We ran DFT-r2SCAN on orthorhombic Nb2 Ru5 Ta1 (100) (space group Pbam) (film thickness 10.8 Å) and found that its surface energy σ is 2.98 J m-2.

We ran DFT-HSE06 on the (11-20) surface of LaAuAs (space group P3m1) (4.4 Å film) (remark: doubtful: it includes the strain energy of another functional's geometry) and found that its surface energy σ is 0.89 J m-2.

We ran DFT-r2SCAN on hexagonal In3 Pd2 Sc3 (10-10) (space group P-62m) (film thickness 6.4 Å) and found that its surface energy σ is 1.52 J m-2.

We ran r2SCAN+SOC on the (111) surface of YbPb3 (space group Pm-3m) (5.6 Å film) (remark: doubtful: it includes the strain energy of another functional's geometry) and found that its surface energy σ is 0.50 J m-2.

When trigonal Co1 Ru2 (0001) (space group P-3m1) (film thickness 6.3 Å) is calculated with MACE-MPA-0 (machine-learned potential), the surface energy σ is 2.53 J m-2.

We ran r2SCAN+SOC on orthorhombic Ru1 V11 (001) (space group Immm) (film thickness 12.5 Å) (remark: doubtful: it includes the strain energy of another functional's geometry) and found that its surface energy σ is 2.87 J m-2.

We ran PET-OMAD-S (machine-learned potential) on tetragonal Ba1 Cu2 Ga1 S4 (100) (space group I-42m) (film thickness 12.7 Å) and found that its surface energy σ is 0.36 J m-2.

We ran BEEF-vdW on orthorhombic C3 Mo1 Ti3 (001) (space group Cmcm) (film thickness 4.3 Å) (remark: doubtful: it includes the strain energy of another functional's geometry) and found that its surface energy σ is 1.79 J m-2.